DFT results

MgZrPd2 (space group P6_3/mmc, hexagonal) was studied in PET-OMAD-S (machine-learned potential), where its cell volume per atom equals 17.5 A^3/atom.
Within rev-vdW-DF2, HfZrRu2N4 (space group P3m1) is found to have a cell volume per atom of 12.9 A^3/atom.